First-principles data

Q: What does DFT (PBE) give for ZrHfCN in R3m, #160 (remark: doubtful: it includes the strain energy of another functional's geometry)?
A: The formation energy is -1.45 eV/atom.